DD-r2SCAN predicts that a complex of a F atom occupying an O lattice site and a Mg atom occupying an Al lattice site in theta-Al2O3 (space group C2/m) (lowest-energy structure taken separately for each charge) (remark: its two charges lie on unlike sites or axes; not checked against measurements) has a (0/2−) charge transition level above the VBM of 7.79 eV, a pressure coefficient of the energy separation from the VBM up to the (0/-2) level of 14 meV/GPa and a pressure derivative of the (0/-2) level depth below the conduction-band minimum of 31 meV/GPa.

LC-ωPBE-D3(BJ)/SMD//B3LYP-D4 predicts that the reaction of H3O⁺(aq) with the InN model cluster In(OH)F(H2O)-NHIn(OH)2(H2O) that hydrolyzes the In–N bond (1 M etchant, +3 explicit H2O, hydrolytic cleavage) (remark: this method missed its lab check; includes the metal's uptake of water; the metal may hold too few waters; forms with a further bridge, which can be much lower, were left out) has a Gibbs energy of the transition state relative to the separated reactants (In-N breaking and H transfer, 25 °C) of 15.1 kJ mol⁻¹ and a ΔG of the product complex vs. separated reactants (25 °C) of -77.7 kJ mol⁻¹.

RPBE ΔSCF on r2SCAN+rVV10 geometries gives a C atom (in C14H18Ru; bonded to 2 H and 2 C; one of 2 alike) of reacted Ru(EtCp)2 (rearranged) on bare Ru(0001) (coverage 0.99 per nm²) (remark: its lab check passed, but had no case like this; other products may be lower; the hole is probably overscreened in this small cell; a charge-transfer final state, so the main line may lie higher) a C 1s binding energy (referenced to the Fermi level, calibrated to one measured line) of 285.64 eV.

LAK on r2SCAN geometries predicts that an In atom (bonded to 5 O; 3.86 Å from the defect) at an O vacancy (charge 0; the missing O was bonded to 2 In and 2 Ga; nearest metals Ga at 1.5 Å, Ga at 1.7 Å, In at 2.5 Å, In at 2.7 Å and In at 3.6 Å) in a-InGaO (In:Ga = 3:1) (remark: such values missed their lab check, which had only other elements; a learned potential made the glass) has a ¹¹⁵In NQCC (C_Q) of 231 MHz.

RPBE on PBEsol geometries gives Ir_Mo at the 71° mixed 1/2⟨111⟩ dislocation in Mo (space group Im-3m) (1/2⟨111⟩(110) slip system, dislocation line along ⟨111⟩, one defect every 8.1 Å along the dislocation) (remark: the same calculation in r2SCAN missed its lab check in other metals) a defect–dislocation binding energy, positive for attraction of 0.83 eV.

transition-state theory on r2SCAN+rVV10 with PBEsol's prefactor predicts that a single ruthenium adatom on Ta(110) whose surface layer is a quarter Mn (remark: not checked against measurements; a lower route may have been missed; the clean slab's structure differs between functionals; the added element's arrangement is assumed) has a k_hop per path along the easiest direction (T = 25 °C) of 0.0056 s⁻¹, a k_hop per path along the easiest direction (T = 100 °C) of 5.1 s⁻¹, a k_hop per path along the easiest direction (T = 250 °C) of 12000 s⁻¹ and a k_hop per path along the easiest direction (T = 400 °C) of 910000 s⁻¹.

hybrid DFT (HSE06) predicts that H_i in a-In-Sn-O (In:Sn = 5:1) (155-atom model no. 2) (remark: a learned potential made the glass; not checked against measurements; the RPA puts such levels lower in energy; corrected for the glass's own relaxation) has a position of the (+1/-1) defect level below the bottom of the conduction band (energetically most favourable site for each charge, hydride centres only at -1) of -1.38 eV and a (+1/-1) charge transition level below the conduction band minimum, between the most stable site of each charge state of -1.05 eV.

r2SCAN on HSE06 geometries predicts that a complex of a Zn atom occupying an Al lattice site and a H interstitial in wurtzite AlN (space group P63mc) (charge +1, spin 1/2, about Cs symmetry, nucleus: Al with 4 N at 1.88 to 1.90 Å, 4.94 Å from the atom with the most spin, mean of 2 alike) (remark: rough, as it's sensitive to the k-mesh; the isotropic part lacks core polarization) has a ²⁷Al isotropic hyperfine coupling constant of -5.03 MHz and a b(²⁷Al) = (A∥ − A_iso)/2 of 1.81 MHz.

r2SCAN + transition-state theory with a kT/h prefactor predicts that O-vacancy defect near the interface between GeO2 and Ge(001) (2.1 Å into the amorphous GeO2 from interface 1, total charge 0, reaction: Ge-Ge + HF → Ge-F + H-Ge) (remark: one path at one site in one model; not checked against measurements) has a log10 of the reverse-reaction rate per second with zero-point vibrational energy correction, 125 °C of -5.9 and a log10 of the reverse-reaction rate per second with zero-point vibrational energy correction, 400 °C of 2.0.

rev-vdW-DF2 gives the band of the Si-O stretch of OH bonded to Si (mixed with the motion of the slab's own bonds; bend of OH bonded to Si; 7 modes per cell) at the reacting site before the step Hf-O-H* + ZrCl4 → Hf-O-ZrCl3* + HCl (earlier: HfCl4 binds at O-H and loses Cl as HCl, then H2O replaces the grafted group's Cl with OH, releasing HCl (three times)) on hydroxylated (101) face of α-cristobalite SiO2 with 4.9 OH nm⁻² present as single silanols (supercell cross-section 1.6 nm²) a ⟨d⟩ of the stretching bonds of 1.634 Å.

ωB97M-V/SMD//B3LYP-D4 gives the aqueous SiF3-OSi(OH)3 + HF2⁻ reaction (Si–O cleavage, SiO2 cluster model) (microsolvated by 6 extra waters, 1 mol/L etchant, associative route) (remark: this method missed its lab check) a Δ‡G at 25 °C (greatest increase from the reactants or any preceding local minimum, counting those off the path) of 28.5 kJ mol⁻¹ and a log10 of the pseudo-first-order Eyring rate constant per bond in s⁻¹ at 25 °C and 1 mol/L etchant of 7.8.

hybrid DFT (HSE06) gives a Si vacancy with added 2 H near the interface of pseudomorphic Si0.75Ge0.25 on Si(001) (3.4 Å from interface 1 on the Si side) (remark: one site in one model; not checked against measurements) a binding energy (positive if bound) relative to 2 separate atoms of interstitial H 6.8 Å into the Si (Fermi level at the CBM of Si0.75Ge0.25) of 3.65 eV.

r2SCAN on r2SCAN+rVV10 geometries gives an isolated slab of 6 cation layers cleaved from bulk rutile TiO2 (P42/mnm) along the (110) plane (2×1 cell, bare, 1 Al_Ti + 1 H_i per 38 Å² cell, dopants in the outermost cation layer) (remark: the same calculation in r2SCAN+rVV10 missed its lab check) a dopant segregation energy referenced to the central layers of the film (negative values favour segregation) of -0.206 eV per Al.

ωB97X-D3(BJ) gives the transition state of the gas-phase ligand exchange Pt(MeCp)(CH3)3 + TiCl4 → Pt(MeCp)(CH3)2Cl + Ti(CH3)Cl3 (on the singlet surface) an abs(ν_imag) of 152 1/cm, a r(H–Ti) for the extra bond linking the two reactants of 2.30 Å, a Mayer bond order of the additional H–Ti bond between the two reactants of 0.12 and a sum of Hirshfeld charges on the atoms of the first reactant of 0.49 e.

HISS predicts that an O vacancy with added F near the interface of amorphous HfO2 on monolayer WS2 (1.1 Å into the a-HfO2 from interface 1) (remark: one site in one model; the defect moves or rebonds away from this site; a lower structure may be missing; not checked against measurements) has a reaction energy for passivation exchanging atoms with gas-phase F2, Fermi level at mid-gap of monolayer WS2, exothermic negative of -3.95 eV and a passivation reaction energy (negative if exothermic) from HF, releasing 1/2 H2 (Fermi level at mid-gap of monolayer WS2) of -0.91 eV.

TASK predicts that the SiO2/4H-SiC(11-20) interface with one nearby C atom replaced by S (Δz = 2.2 Å into 4H-SiC from interface 1) (remark: one site in one model; the same calculation in HSE06 missed its lab check) has a (+1/0) charge transition level above the VBM of 4H-SiC of 1.10 eV.

ωB97M-V//ωB97X-D3(BJ) predicts that gaseous MoF4(hmds) (name: (bis(trimethylsilyl)amido)tetrafluoromolybdenum) (remark: not checked against measurements) has an adiabatic IE of 7.65 eV.

r2SCAN+rVV10 gives CO2 on hydroxylated wurtzite ZnO(0001) (5.6 bridging OH/nm²) (undissociated, 0.92 molecules/nm²) (remark: not checked against measurements; the slab has an unscreened polarization field; a bond of the surface opens) an adsorption energy (negative if bound) of -1.61 eV.

ωB97M-V//ωB97X-D3(BJ) gives Ta(CH3)2Cl2I + HI → Ta(CH3)Cl2I2 + CH4 (gas-phase protonolysis) (remark: this method missed its lab check on transition metals' reaction enthalpies) an enthalpy of reaction at 298 K of -119.4 kJ mol⁻¹, a reaction free energy ΔG at 100 °C and 1 bar of -118.1 kJ mol⁻¹, a reaction free energy ΔG at 200 °C and 1 bar of -117.2 kJ mol⁻¹, a reaction free energy ΔG at 300 °C and 1 bar of -116.1 kJ mol⁻¹ and a reaction free energy ΔG at 400 °C and 1 bar of -114.7 kJ mol⁻¹.

r2SCAN+rVV10 gives a metal-ferroelectric-metal stack of (001)-oriented Pca2_1 Hf0.5Zr0.5O2 and Si-terminated CoSi2(001) at zero bias (8 cation planes thick, ordered alloy, fluorite-type CoSi2 strained to fit the film, abrupt single-domain model, polarization counted from cubic fluorite, with 1/2 O added and 1/2 H added for each outermost cation at its top interface, polarized away from the top interface, planes counted from the interface that the polarization points away from) (remark: not checked against measurements; the electrode is strained by up to 5.1%; an electrode reconstructed) a polar cation–anion off-centring along the film normal in cation layer 7 of 0.25 Å.

r2SCAN molecular dynamics gives one impact of a neutral 25 eV Kr atom on surface-fluorinated monoclinic HfO2(-111) (F areal density 18.3 nm⁻²) (perpendicular incidence, target point 0.1 Å from the highest Hf, line 0.54 Å from F lying 1.8 Å above the top and 0.10 Å from Hf lying at the top, substrate at 0 K) (remark: not checked against measurements; one trajectory, not a mean) a N_broken, slab bonds still broken between remaining atoms after relaxing of 6 and a post-relaxation number of new bonds between the remaining slab atoms of 5.

DFT (r2SCAN) gives a Ga atom (bonded to 4 O; 3.20 Å from the defect) at an O vacancy with one H 2.8 Å away (charge -1; as H on metal; the missing O was bonded to 2 Ga and 1 Zn; the metals nearest to the vacant site are Ga at 1.5 Å, Zn at 1.9 Å, Ga at 2.1 Å, Zn at 3.3 Å and Ga at 3.4 Å) in a-GaZnO (Ga:Zn = 1:1) (remark: not checked against measurements; a learned potential made the glass; metals trap two of the electrons; without the cell's charged background, about 0.2 eV higher per unit of positive charge; with the core hole its sign may differ) a ΔEB(Ga 1s, initial state) with respect to the pristine-film Ga average of -0.14 eV and a defect-induced initial-state shift in the Ga 1s binding energy of the same atom of -0.11 eV.

hybrid DFT (HSE06) predicts that Mo on N's site in free-standing monolayer h-BN (remark: such sites, shapes and spins missed their lab check) has a distance from Mo to the nearest B atom, charge state q = +1 of 1.97 Å, a Bader charge of the Mo atom in charge state +1 of 0.42 e, a total magnetic moment (spin only) in charge state 0 of 3 μB, a distance from Mo to the nearest B atom, charge state q = 0 of 2.13 Å, a Bader charge of the Mo atom in charge state 0 of 0.28 e and a total magnetic moment (spin only) in charge state -1 of 2 μB.

binary-encounter-Bethe (BEB) theory on G0W0 levels//ωB97X-D3(BJ) predicts that gaseous H2S2 (name: disulfane) (remark: not checked against measurements) has a kiz (Maxwellian, Te = 2 eV) of 3.1e-16 m³/s, a kiz (Maxwellian, Te = 3 eV) of 2.4e-15 m³/s, a kiz (Maxwellian, Te = 5 eV) of 1.4e-14 m³/s and a kiz (Maxwellian, Te = 10 eV) of 6.8e-14 m³/s.